the aqueous cleavage of the Si-Si bond of Si(SiH3)(OH)2-SiH3 (a cluster model of silicon) by water (6 further explicit waters, in pure water, associative path) was studied in r2SCAN-D4/SMD//B3LYP-D4 (remark: this method missed its lab check; in ωB97M-V/SMD it lies below a neighboring minimum, so is no barrier from that side), where its Gibbs energy of the first transition state relative to the separated reactants (Si-O forms and H transfer, 25 °C) equals 55.6 kJ/mol.
Sb migration by the vacancy mechanism in TaN [P-6m2] (on Ta's site, paired with a vacancy of Ta) was studied in r2SCAN, where its Bader charge of Sb (at the transition state) equals 1.00 e, its magnetic moment of Sb (at the transition state) equals 0.01 μB, its relaxation volume (at the transition state) equals 4.6 Å³, its shortest Sb-N distance (at the transition state) equals 2.22 Å and its shortest Sb-Ta distance (at the transition state) equals 2.78 Å.
Within r2SCAN, Zn2SnO4 (P4122) with W on 6.25% of the Zn sites (1.5×10²¹ cm⁻³) (periodic array of neutral dopants, site beside 6 O, at the undoped r2SCAN lattice, site symmetry 2, no spin-orbit coupling) (remark: not checked against measurements) is found to have a mean energy of the minority-spin W d level in the conduction band (above the valence band edge) of 5.37 eV, a bottom of the minority-spin W d level in the conduction band (above the valence band edge) of 4.77 eV, a top of the minority-spin W d level in the conduction band (above the valence band edge) of 5.81 eV, a filling of the minority-spin W d level in the conduction band of 0.0 % and a share on W of the minority-spin W d level in the conduction band of 46 %.
Within RPBE//r2SCAN+rVV10, the reaction O-H* + O-Sn(NMe2)3* → (O)2Sn(NMe2)2* + HNMe2 (later ligand exchange; following O-H* + Sn(NMe2)4 → O-Sn(NMe2)3* + HNMe2; the grafted Sn is bonded to one O of the surface) on Si(100)-(2×1) with one Si–OH and one Si–H on every dimer (same-side OH ordering along the row) (computational cell spanning 1.18 nm^2) (remark: not checked against measurements; may be largely strain) is found to have a reaction energy (to the separated products) of -0.37 eV, a reaction energy (to the adsorbed products, before desorption) of 0.00 eV and a desorption energy of the gaseous product of -0.37 eV.
The point defect Pt_Ga in 3C-gallium(III) phosphide was studied in r2SCAN, where its distance from the Pt atom to its nearest neighbour, P (charge -3) equals 2.28 Å and its displacement of the Pt atom from the lattice site (charge -3) equals 0.02 Å.
A C atom (bonded to 2 H, N and C; one of 4 alike) of intact adsorbed SiH2(NEt2)2 on clean Cu(111) (θ = 0.67 nm⁻²) was studied in r2SCAN on r2SCAN+rVV10 geometries, where its Bader charge of C (ground state) equals 0.38 e, its Bader charge of C (with the core hole, counting its charge) equals -0.74 e, its adsorbate's gain of Bader electrons with the core hole (which overstates the charge transfer) equals 0.47 and its range of the initial-state C 1s shifts over the like atoms (highest less lowest) equals 0.30 eV.
The point defect Ti_Si in iridium monosilicide [Pnma, No. 62] was studied in r2SCAN, where its Bader charge of Ti equals 1.60 e, its magnetic moment of Ti equals 0 μB, its relaxation volume equals 4.2 Å³, its shortest Ti-Ir distance equals 2.46 Å and its shortest Ti-Si distance equals 2.81 Å.
Within rev-vdW-DF2//r2SCAN+rVV10, WCl5 adsorbed on bare β-Si3N4(0001) (coverage 0.67 per nm², intact) (remark: not checked against measurements; partly dissociated, with a bond stretched by over 18%; the surface is metastable, as it has a lower form) is found to have an adsorption energy (negative if bound) of -4.65 eV.
Be_Ga-Si_Ga in β-gallium(III) oxide (most stable geometry for each charge state) was studied in HSE06 (remark: the supercell may bias an open shell's anisotropy; not checked against measurements), where its change in formation energy at a hydrostatic volume change of -1.5% (charge +1, Fermi level at the valence band top) equals -188 meV, its change in formation energy at a hydrostatic volume change of +1.5% (charge +1, Fermi level at the valence band top) equals 172 meV, its change in formation energy at -2% biaxial strain in the (001) plane (charge +1, Fermi level at the valence band top) equals -411 meV, its change in formation energy at +2% biaxial strain in the (001) plane (charge +1, Fermi level at the valence band top) equals 484 meV, its change in formation energy at -1% strain under uniaxial stress along [100] (charge +1, Fermi level at the valence band top) equals -39 meV and its change in formation energy at +1% strain under uniaxial stress along [100] (charge +1, Fermi level at the valence band top) equals 38 meV.
Within rev-vdW-DF2, the band of the symmetric N-C stretch of CH3 bonded to N (one mode per cell) at the reacting site before the step NMe2* → NMe* + CH3* (earlier: NMe2 is adsorbed alone) on clean Ru(0001) (slab model with a cell area of 1.0 nm²) (remark: such values missed their lab check in r2SCAN+rVV10) is found to have a harmonic wavenumber of 900 cm-1.
Within r2SCAN with half a core hole, an O atom (neighbours In at 2.07 Å (which has 5 O), In at 2.07 Å (5 O), In at 2.09 Å (6 O)) in In-Ga-O in the amorphous phase (In:Ga at. ratio 2:1) (quenched sample no. 6, free of defects, convolved with a 1 eV broadening function, energies calibrated on the observed peak of ZnO) (remark: such values missed their lab check; a learned potential made the glass) is found to have an onset of the O K-edge absorption (where the cross-section reaches 0.25 Mb) of 531.38 eV, a centroid of the O K-edge absorption (over 528 to 548 eV) of 538.62 eV, a peak energy of the O K-edge absorption (1st of 4 peaks) of 533.2 eV, a peak energy of the O K-edge absorption (2nd of 4 peaks) of 538.1 eV, a peak energy of the O K-edge absorption (3rd of 4 peaks) of 543.4 eV and a peak energy of the O K-edge absorption (4th of 4 peaks) of 546.6 eV.
Within HSE06 on r2SCAN geometries, F-43m SiGe containing 7.3×10²⁰ cm⁻³ of Be_Ge defects (3.12% of Ge sites) (non-SOC calculation, ordered alloy host at its undoped r2SCAN lattice constants, periodic neutral impurity array) (remark: this method missed its lab check) is found to have an optical effective mass (undoped host with as many holes in rigid bands) of 0.349 m_e and a unscreened plasma energy (undoped host with as many holes in rigid bands) of 2.41 eV.
An N atom (in C11H24N3Zr; bonded to 2 C and Zr, and to Hf of the surface) of reacted ZrCp(NMe2)3 (turned into C11H24N3Zr (with H from the slab, on Hf and O)) on hydroxylated monoclinic HfO2(001), with 7.6 bridging OH per nm² (coverage 0.95 per nm²) was studied in HSE06 ΔSCF on r2SCAN+rVV10 geometries (remark: not checked against measurements; other products may be lower), where its core-level N 1s binding-energy shift (relative to N bonded to 2 C and Zr in gaseous ZrCp(NMe2)3, a mean over 3 such atoms) equals 0.24 eV.
Within r2SCAN on HSE06 geometries, As on Si's site next to vanadium (V, which isn't a vacancy) on Si's site in 4H-SiC [P63mc] (4H polytype, charge +1, spin 1/2, on the hexagonal site of Si and the quasi-cubic site of Si, about Cs symmetry, nucleus: Si with 4 C at 1.87 to 1.90 Å, 3.04 Å from the atom with the most spin) is found to have a net spin on the atom (in its Voronoi cell) of 0.013 electrons.
The band of the symmetric N-C stretch of CH3 bonded to N (the lower in wavenumber of 2 such; one mode per cell) at the reacting site after the step Hf(NMe2)4 → Hf(NMe2)3* + NMe2* on clean Ge(100)-p(2×2) with buckled dimers (slab model with a cell area of 1.3 nm²) was studied in PBEsol (remark: not checked against measurements; another conformer than in r2SCAN+rVV10; the product may have lower forms), where its infrared intensity (per cell, field normal to the surface) equals 2.8 km/mol.
Within HSE06 ΔSCF on r2SCAN geometries, Cl_Se-N_Se in cubic zinc(II) selenide (charge 0, atom: Zn with 1 N at 1.92 Å and 2 Se at 2.47 Å, 1.9 Å from the defect) (remark: such values missed their lab check, which had only other elements) is found to have a core-level Zn 2p binding-energy shift (relative to the perfect crystal) of 0.06 eV.
The reaction O-H* + SiMe2Cl2 → O-SiMe2Cl* + HCl (first ligand exchange) on amorphous SiO2 with 4.1 OH per nm² (1.45 nm² cell) was studied in r2SCAN+rVV10 (remark: one patch of a glass that a learned potential made; charges from the smooth valence density), where its Bader charge of the reacting Si atom at the transition state equals 2.78 e and its Bader charge of the reacting Cl atom at the transition state equals -0.75 e.
An O atom (bonded to 2 Ga and 1 Zn at 1.85 to 1.97 Å) in amorphous In-Ga-Zn oxide (In:Ga:Zn = 1:4:1) (defect-free, quenched sample 6) was studied in HSE06 on r2SCAN geometries (remark: such values missed their lab check; a learned potential made the glass), where its quadrupole coupling C_Q of ¹⁷O equals 5.08 MHz.
Within HSE06, the point defect N_O in cuprite copper(I) oxide (M_tot = 1 μ_B at q = 0, M_tot = 0 μ_B at q = -1) (remark: such values missed their lab check) is found to have an emission width at 0 K (electron capture at charge 0) of 0.13 eV and an emission width at 0 K (hole capture at charge -1) of 0.12 eV.
Within r2SCAN molecular dynamics, the recoil ejection of C from the surface of diamond(111), with one H on each top C atom (outward normal kick of 25.55 eV, C site with 4 C-C bonds to the surface, 1.59 Å down from the uppermost atom, 0.88 nm² surface cell at 0 K, one trajectory) is found to have a gain in potential energy (at 39.54 fs) of 20.42 eV, a gain in potential energy (at 51.78 fs) of 19.09 eV and a gain in potential energy (at 63.2 fs) of 18.16 eV.
Within r2SCAN-D4/SMD//B3LYP-D4 with no outer waters, the aqueous conversion of [WF3(OH)3]²⁻ (octahedral, triplet) to [WOF3(OH)]²⁻ (square pyramidal, singlet) (mass-balanced with liquid-phase water) (remark: not checked against measurements) is found to have a standard Gibbs energy change at 25 °C of 55.5 kJ/mol.
Within ωB97X-D3(BJ), gaseous Y(OEt)3⁺ (doublet, cation of: triethoxoyttrium) is found to have a Hirshfeld charge on the Y atom of 1.07 e, a least positive Hirshfeld charge on one ethoxo ligand of -0.20 e, a most positive Hirshfeld charge on one ethoxo ligand of 0.34 e, a Hirshfeld spin population on the Y atom of 0.01, a lowest Hirshfeld spin population on one ethoxo ligand of 0.01 and a highest Hirshfeld spin population on one ethoxo ligand of 0.96.
An O atom (bonded to 4 In; 2.90 Å from the defect) at interstitial H (charge -1; as a hydroxyl; nearest metals In at 2.5 Å, In at 2.6 Å, In at 2.8 Å, In at 2.9 Å and In at 3.0 Å) in amorphous In2O3 was studied in LAK on r2SCAN geometries (remark: such values missed their lab check; a learned potential made the glass; it may ionize in a larger cell; metals trap two of the electrons, and in HSE06 such forms are almost never as stable as charge +1; includes a lasting rearrangement of the glass; the sign means little, as η is near 1), where its quadrupole coupling C_Q of ¹⁷O equals -1.88 MHz.
Ta_Sn-Zn_Sn in rutile stannic oxide (most stable geometry for each charge state) was studied in HSEsol (remark: the supercell may bias an open shell's anisotropy; not checked against measurements), where its lowest principal value of the elastic dipole (positive if it expands the crystal) (charge 0) equals -5.8 eV, its middle principal value of the elastic dipole (positive if it expands the crystal) (charge 0) equals -3.2 eV and its highest principal value of the elastic dipole (positive if it expands the crystal) (charge 0) equals 6.9 eV.
Within r2SCAN, an In atom (bonded to 5 O; to 6 O without the defect; 3.96 Å from the defect) at interstitial H (charge +1; as a hydroxyl; nearest metals Ga at 2.4 Å, In at 2.6 Å, Ga at 2.7 Å, Ga at 3.1 Å and Ga at 3.2 Å) in amorphous In-Ga-Zn-O (In:Ga:Zn = 3:2:1) (remark: such values missed their lab check, which had only other elements; a learned potential made the glass; includes a lasting rearrangement of the glass) is found to have a quadrupole coupling C_Q of ¹¹⁵In of 409 MHz and a field-gradient asymmetry η of 0.43.
The point defect O_Te in zinc-blende ZnTe (uncharged defect, oxygen relaxed away from the ideal site) was studied in PBEsol (partly with r2SCAN force constants) + T-matrix and Boltzmann transport (remark: the same calculation in r2SCAN missed its lab check), where its lattice thermal conductivity at 300 K (1e17 defects/cm³) equals 21.4 W/(m K), its lattice thermal conductivity at 300 K (1e18 defects/cm³) equals 20.1 W/(m K), its lattice thermal conductivity at 300 K (1e19 defects/cm³) equals 15.1 W/(m K), its lattice thermal conductivity at 300 K (1e20 defects/cm³) equals 7.42 W/(m K) and its lattice thermal conductivity at 300 K (1e21 defects/cm³) equals 2.56 W/(m K).
Within r2SCAN on r2SCAN+rVV10 geometries, an m-HfO2 (-111) slab in vacuum (P21/c, 6 cation layers) (with 2 H2O taken up on each face, doped with 1 Ti for Hf per 44 Å² cell, dopants in the middle layers) (remark: not checked against measurements; sensitive to the arrangement of H) is found to have a magnitude of the change on doping in the vacuum-level step of 0.10 eV.
Within r2SCAN+rVV10, halite-structured AlN with a cation-site Mg occupancy of 6.25% and compensating nitrogen vacancies making up 2.08% of the N sublattice (fully relaxed, single Al45Mg3N47 SQS) is found to have an effective coordination number of Al of 5.8, a mean bond length of Al of 2.015 Å, an effective coordination number of Mg of 6.0, a mean bond length of Mg of 2.116 Å, an effective coordination number of N of 5.9 and a mean bond length of N of 2.020 Å.
Within PBEsol, polar orthorhombic (Pca21) Hf0.5Zr0.5O2 with Er on 6.25% of the cation sites and compensating vacancies on 1.56% of the O sites (clamped to the polar phase's (001) plane at -2% biaxial strain, in its own lowest orientation, one quasi-random Hf15Zr15Er2O63 cell) (remark: not checked against measurements) is found to have an energy relative to the polar Pca21 film of -23.5 meV per formula unit.
An S atom (bonded to 3 O and C) of intact adsorbed MeSO3H on clean Co(0001) (θ = 1.19 nm⁻²) was studied in r2SCAN ΔSCF on r2SCAN+rVV10 geometries (remark: its lab check passed, but had no case like this; at best metastable, as a reacted form is lower), where its core-level S 2p3/2 binding energy (from the Fermi level, calibrated to one measured line) equals 168.48 eV.
An O atom (bonded to 4 Al at 1.86 to 2.18 Å; 4.3 Å from the defect's centre; 3.1 Å into the amorphous Al2O3 from the interface at the Si face (0001) of 4H-SiC) at an O vacancy (charge 0; 5.3 Å into the amorphous Al2O3 from the interface at the C face (000-1) of 4H-SiC) in a stack of Al2O3 on 4H-SiC(0001) was studied in PBEsol ΔSCF on HSE06 geometries (remark: atoms' shifts narrowly missed their lab check; one small model of the interface), where its core-level O 1s binding-energy shift (relative to the same atom without the defect) equals 0.92 eV, its initial-state part of the O 1s shift (relative to the same atom without the defect) equals 1.20 eV and its final-state (screening) part of the O 1s shift (relative to the same atom without the defect) equals -0.28 eV.
Within PBEsol on rescaled r2SCAN geometries, the point defect C_i in tungsten mononitride [Pm-3m, No. 221] (in 1 bar CH4 + 1 bar H2, provided no compound precipitates) (remark: not checked against measurements) is found to have a log10 of the solubility in C atoms per host atom (100 °C) of -10.5 and a log10 of the solubility in C atoms per host atom (400 °C) of -3.9.